## gaseous HfF3(OH)⁻, doublet, anion of: trifluoro(hydroxo)hafnium
ωB97X-D3(BJ) results
Hirshfeld spin density on the hydroxide ligand: 0.03